DFT results

formula, space group, case, method, remark, result
tetragonal NbO6Pb2Ti, No. 123, -, OFR2, -, D(E) averaged from about 0.4 eV below to about 0.4 eV above E_F 0.271 states/eV per atom
rhombohedral Hf5S8, No. 166, "substitutional Cl on the S site (3-fold site), 1 out of 16", r2SCAN, -, D(E) averaged from about 0.4 eV below to about 0.4 eV above E_F 0.322 states/eV per atom
Zr6V5BiC2, R3m, middle pair, r²SCAN+rVV10+SOC, "doubtful: the cells may differ in a second way, such as a distortion that only some of them made, so their differences needn't come from the stated change", D(E) averaged from about 0.4 eV below to about 0.4 eV above E_F 1.022 states/eV per atom
tetragonal Al5IrTi, No. 123, "neutral Ti on the Al site (11-fold site), 28 atoms per supercell", PBEsol, -, D(E) averaged from about 0.4 eV below to about 0.4 eV above E_F 0.463 states/eV per atom
tetragonal HfSe4Si, No. 88, -, PBEsol, -, D(E) averaged from about 0.4 eV below to about 0.4 eV above E_F 0.175 states/eV per atom
TiNbMnRu, P4mm, -, BEEF-vdW, -, D(E) averaged from about 0.4 eV below to about 0.4 eV above E_F 0.415 states/eV per atom
tetragonal ZnZr5, No. 123, -, LDA, -, D(E) averaged from about 0.4 eV below to about 0.4 eV above E_F 1.102 states/eV per atom
NbIn, I4/mmm, "Ga substituting for In, 1 in 12", r²SCAN+SOC, "doubtful: the cells may differ in a second way, such as a distortion that only some of them made, so their differences needn't come from the stated change", D(E) averaged from about 0.4 eV below to about 0.4 eV above E_F 0.567 states/eV per atom
rhombohedral Co4Ti3Zn, No. 166, "substitutional Hf on the Ti site (14-fold site), 1 out of 12", PBEsol, -, D(E) averaged from about 0.4 eV below to about 0.4 eV above E_F 0.746 states/eV per atom; spin polarization around the Fermi energy 22.35 %; total spin moment m_s of the cell 6.752 μB; highest spin magnetic moment among all atomic sites 0.610 μB
tetragonal Au4SnY, No. 123, -, LDA (VWN), -, D(E) averaged from about 0.4 eV below to about 0.4 eV above E_F 0.359 states/eV per atom
A15 Nb3Sn, No. 223, -, LDA, -, D(E) averaged from about 0.4 eV below to about 0.4 eV above E_F 1.202 states/eV per atom
Ir4CuGa3, I4/mmm, -, HSE06, -, D(E) averaged from about 0.4 eV below to about 0.4 eV above E_F 0.223 states/eV per atom
tetragonal Ni4P2Zr, No. 136, "substitutional Hf on the Zr site, 1 out of 4", LDA, "doubtful: the average over energy may be far from the value at the Fermi level itself, and can even change the other way", D(E) averaged from about 0.4 eV below to about 0.4 eV above E_F 0.698 states/eV per atom
Ca3Pt8In, R3m, "Sn substituting for In, 1 in 4", PBEsol, -, D(E) averaged from about 0.4 eV below to about 0.4 eV above E_F 0.491 states/eV per atom
cubic Al4CuO8Zn, No. 216, -, r²SCAN+SOC, -, D(E) averaged from about 0.4 eV below to about 0.4 eV above E_F 0.222 states/eV per atom; highest spin magnetic moment among all atomic sites 0.645 μB; maximum absolute local orbital moment 0.152 μB
NiAs-type AuSn, -, "substitutional Re on the Sn site, 1 out of 16", HSE06, -, D(E) averaged from about 0.4 eV below to about 0.4 eV above E_F 0.306 states/eV per atom; spin polarization around the Fermi energy -0.04 %; highest spin magnetic moment among all atomic sites 3.420 μB
full-Heusler AlCo2Fe, -, "substitutional Pt on the Co site, 1 out of 16", HSE06, doubtful, D(E) averaged from about 0.4 eV below to about 0.4 eV above E_F 0.271 states/eV per atom; spin polarization around the Fermi energy -2.93 %
Cu4Ag4Al, Cm, -, PBEsol, -, D(E) averaged from about 0.4 eV below to about 0.4 eV above E_F 0.310 states/eV per atom
IrPdNi2Si2, P4mm, -, mTASK, -, D(E) averaged from about 0.4 eV below to about 0.4 eV above E_F 0.338 states/eV per atom
tetragonal Au5In, No. 123, "substitutional Hg on the In site, 1 out of 4", r2SCAN, -, D(E) averaged from about 0.4 eV below to about 0.4 eV above E_F 0.308 states/eV per atom
Nb5S2, P-1, "neutral Nb vacancy (13-fold site), 28-atom cell", AM05, -, D(E) averaged from about 0.4 eV below to about 0.4 eV above E_F 0.716 states/eV per atom
orthorhombic AlAu2U, No. 62, -, r2SCAN, not the ground state, D(E) averaged from about 0.4 eV below to about 0.4 eV above E_F 0.875 states/eV per atom; spin polarization around the Fermi energy 47.97 %; highest spin magnetic moment among all atomic sites 2.499 μB
PdAl, P213, "Ir substituting for Al, 1 in 16", LDA, -, D(E) averaged from about 0.4 eV below to about 0.4 eV above E_F 0.378 states/eV per atom
orthorhombic CdO8Sn7, No. 25, "neutral vacancy on the O sublattice (site 2 of 5), 32 atoms per supercell", vdW-DF-C09, "doubtful: the average over energy may be far from the value at the Fermi level itself, and can even change the other way", D(E) averaged from about 0.4 eV below to about 0.4 eV above E_F 0.093 states/eV per atom
trigonal BaO6RuSb, No. 149, "neutral Ru self-interstitial, 27 atoms per supercell", PBEsol, -, D(E) averaged from about 0.4 eV below to about 0.4 eV above E_F 0.334 states/eV per atom; spin polarization around the Fermi energy -63.82 %; total spin moment m_s of the cell 6.992 μB; highest spin magnetic moment among all atomic sites 1.483 μB
RuRhAl2, Fm-3m, -, optB88-vdW, doubtful, D(E) averaged from about 0.4 eV below to about 0.4 eV above E_F 0.385 states/eV per atom
trigonal N4Y3Zr2, No. 164, "neutral vacancy on the Zr sublattice, 36 atoms per supercell", r2SCAN, -, D(E) averaged from about 0.4 eV below to about 0.4 eV above E_F 0.416 states/eV per atom
monoclinic B4InSb5, No. 8, -, r2SCAN, -, D(E) averaged from about 0.4 eV below to about 0.4 eV above E_F 0.134 states/eV per atom
hexagonal Rh3Ti5, No. 193, "substitutional Zr on the Ti site (8-fold site), 1 out of 20", PBEsol, -, D(E) averaged from about 0.4 eV below to about 0.4 eV above E_F 1.151 states/eV per atom
rhombohedral Al4C6HfZr2, No. 160, -, OFR2, -, D(E) averaged from about 0.4 eV below to about 0.4 eV above E_F 0.143 states/eV per atom
tetragonal Au2Nb3, No. 139, "substitutional La on the Nb site (next to 5 Au and 9 Nb), 1 out of 15", vdW-DF3-opt1, -, D(E) averaged from about 0.4 eV below to about 0.4 eV above E_F 0.714 states/eV per atom
Pt3PdSe8, R-3m, -, r²SCAN+D3(BJ)-ATM, -, D(E) averaged from about 0.4 eV below to about 0.4 eV above E_F 0.122 states/eV per atom